[vdW-DF-cx] 1T-TaS2 (P-3m1, No. 164): mean density of states in a window of roughly ±0.4 eV centred on E_F = 0.445 states/eV per atom
[MACE-MPA-0 (machine-learned potential)] CdI2-type FeBr2, two-dimensional structure, number of layers: 1 (remark: doubtful: it includes the strain energy of another functional's geometry): ΔH_f = -0.56 eV/atom
[GGA-PBEsol] O8 Si2 Ta1 Y1 (I-4m2, No. 119), neutral Si monovacancy (site 1 of 2), 36-atom supercell, referenced to the pure elements: ΔE_f = 14.29 eV
[DFT-LDA] Mn1 O3 Se1 (Pnma, No. 62), (1 0 0) surface plane, 9.0 Å thick (remark: not the ground state): ionization potential = 5.50 eV
[PET-OMat-S (machine-learned potential)] Hf1 N3 Zr2 (P-3m1, No. 164), neutral C in an interstitial position, 36-atom supercell, referenced to the pure elements: ΔE_f = 4.23 eV
[GGA-PBE] ordered Cd0.5Zn0.5Sn0.5Ge0.5O3 (R3, No. 146), neutral Ge monovacancy, 40 atoms per supercell: total spin magnetic moment of the cell = 4 μB, max. atomic spin moment m_s = 0.476 μB
[optB88-vdW] Hf1 N3 Ti1 Zr1 (P3m1, No. 156), neutral Ti monovacancy, 24-atom supercell, referenced to the pure elements (remark: doubtful: it includes the strain energy of another functional's geometry): ΔE_f = 3.21 eV
[r²SCAN] C1 Fe3, slab cut parallel to the (100) plane, ~8 Å thick, outermost Fe replaced by Os: net magnetic moment μ = 1.55 μB/atom
[GGA-PBEsol] InGaNAs (P3m1), (11-20) surface, 7.2 Å film: calculated lowest direct band-gap energy E_dir = 0.532 eV
[GGA-PBEsol] Ge1 Si5 (I-4m2, No. 119), Sb at the Si position (site 3 of 3), 1 out of 25: a-axis length = 3.891 Å, c lattice constant = 16.54 Å, average nearest-neighbor distance at the 4-coordinate dopant site = 2.595 Å, atomic volume change ΔΩ/Ω_0 = 1.527 %
[GGA-PBE] As4 Ba3 Cd2 (C2/m, No. 12), (0 1 0) surface plane, 9.3 Å thick: electron affinity = 3.04 eV
[GGA-PBEsol] Co2 Si2 Ta1 Ti1 (Pmn2_1, No. 31): volume = 12.8 Å³ per atom
[r2SCAN+rVV10] Al3 Ni1 (Pm-3m, No. 221), (1 1 1) surface plane, 13.3 Å thick: workfunction = 4.11 eV
[GGA-PBEsol] LiFe6Ge4 (R-3m) (remark: doubtful): spin polarization around the Fermi energy = -37.86 %
[GGA-PBEsol] CdZn3O4 (P3m1), neutral Zn vacancy (site 1 of 3), 32-atom cell: average outward movement of the atoms coordinating the defect site = 0.159 Å, maximum displacement of a host atom from its unrelaxed position = 0.173 Å
[GGA-PBE] ordered AlP0.75Sb0.25 (Amm2, No. 38), neutral antisite Sb on the Al sublattice (next to 2 P and 2 Sb), 32 atoms per supercell (remark: doubtful): total spin magnetic moment of the cell = 0.365 μB, max. atomic spin moment m_s = 0.037 μB
[GGA-PBEsol] La2MnGa6 (Fm-3m), (111) surface, 5.1 Å film: surface energy per unit area = 1.27 J m-2
[DFT-LDA] Ge5 Si6 Sn1 (P3m1, No. 156), neutral Si monovacancy (site 4 of 6), 36 atoms per supercell (remark: doubtful: the moment doesn't fit the electron count, so bands are partly filled on this k-mesh): total spin magnetic moment of the cell = 0.667 μB, max. atomic spin moment m_s = 0.042 μB
[GGA-PBEsol] Pt1 S1 (P4_2/mmc, No. 131), As at the S position, 6.25% As doping, -0.75% biaxial strain in the (001) plane: a-axis length = 3.449 Å, c lattice constant = 6.161 Å, average nearest-neighbor distance at the 4-coordinate dopant site = 2.372 Å, atomic volume change ΔΩ/Ω_0 = 0.894 %
[GGA-PBEsol] AuCu (Pmmn), (100) surface, 4.2 Å film: mean density of states in a window of roughly ±0.2 eV centred on E_F = 0.344 states/eV per atom
[DFT-LDA] TiSnS2Se2 (Cm) (remark: doubtful: it includes the strain energy of another functional's geometry): ΔH_f = -0.79 eV/atom
[HSE] NaHS (P21/m), (110) surface, 8.7 Å film: electron affinity = 1.49 eV
[r2SCAN+D3(BJ)] rocksalt ScN (Fm-3m, No. 225): longitudinal sound velocity v_l (polycrystalline) = 10.16 km/s, polycrystalline shear wave velocity = 6.314 km/s, Θ_D (elastic) = 925.0 K; vs experiment: Debye temperature = 721 K
[GGA-PBEsol] B2 IrAl, Ge at the Al position, 1 out of 16: a-axis length = 2.996 Å, average nearest-neighbor distance at the 8-coordinate dopant site = 2.582 Å, atomic volume change ΔΩ/Ω_0 = 0.480 %
[r²SCAN] Cu1 Mg1 P1 (Pnma, No. 62), Pb at the Cu position, 1 out of 8: a-axis length = 6.755 Å, b-axis lattice constant = 3.867 Å, c lattice constant = 7.445 Å, average nearest-neighbor distance at the 4-coordinate dopant site = 2.716 Å, atomic volume change ΔΩ/Ω_0 = 10.18 %
[GGA-PBEsol] InGaTe2, neutral In vacancy in a sheet, 36-atom cell, from the pure elements: ΔE_f = 2.49 eV
[r²SCAN] Al2 As1 Ga2 N3 (Cm, No. 8), neutral N self-interstitial, 32 atoms per supercell: mean density of states in a window of roughly ±0.4 eV centred on E_F = 0.103 states/eV per atom
[PET-OMat-S (machine-learned potential)] C4 Si3 Ti1 (R3m, No. 160), neutral Cu in an interstitial position, 32-atom supercell, referenced to the pure elements: ΔE_f = 2.65 eV
[GGA-PBE] Al1 As1 Ga5 P5 (Pm, No. 6), Sn at the Ga position (site 1 of 5), 1 out of 10 (remark: doubtful: it includes the strain energy of another functional's geometry): ΔE_sub = 1.60 eV
[GGA-PBEsol] Rb4 S4 Sn1 (P-43m, No. 215): a-axis length = 6.674 Å, density ρ = 3.290 g/cc, mean nearest-neighbour distance = 2.816 Å, average bond length from Sn to its 4 closest atoms = 2.412 Å
[GGA-PBE] Ge1 Si1 Ti1 (Fdd2, No. 43), (1 0 0) surface plane, 4.9 Å thick: mean nearest-neighbour distance = 2.378 Å, slab thickness d between the centres of the outermost atoms = 3.297 Å, shortest interatomic distance d_min = 2.310 Å
[GGA-PBEsol] ordered Ga0.5Al0.5P (P3m1, No. 156) (remark: doubtful: it includes the strain energy of another functional's geometry): ΔH_f = -0.47 eV/atom